When a (100)-oriented Y$_5$Ag$_2$Si$_2$ surface (Cmce, no. 64) is calculated with r2SCAN meta-GGA, the surface energy is 1.06 J/m². When Fe$_{\mathrm{Zn}}$ in Zn$_2$SiO$_4$ phase III is calculated with the study of a defect in HSE06 (with r2SCAN's lattice and size correction), the defect's donor level by HSE06, below the conduction-band bottom is 2.29 eV and the defect's deepest level by HSE06, from the nearer band edge is 2.29 eV. When Sc5Zr5Ga6 (Amm2) is calculated with r2SCAN meta-GGA, the bulk modulus is 97 GPa. We ran RPBE on a (0001)-oriented Mn$_3$Fe$_2$Si$_3$ surface (P6$_3$/mcm, no. 193) (remark: on (0001), O next to Fe, H to Fe and Mn) and found that its barrier to splitting gaseous H2O in RPBE is 0.36 eV, its barrier to splitting adsorbed H2O in RPBE is 0.89 eV and its transition-state energy for splitting H2O in RPBE is 0.36 eV.